Simulation summary

r2SCAN+rVV10 run on CF4 on the bare aluminum (111) surface, 0.91 intact molecules per nm² finished: nearest nonbonded approach of adsorbate F to surface Al = 3.60 Å, largest C-F bond length change, adsorbed minus free molecule = -0.001 Å